Cr2Fe4Ge (chromium iron germanide) [No. 166]; r²SCAN; formation energy 0.1 eV per atom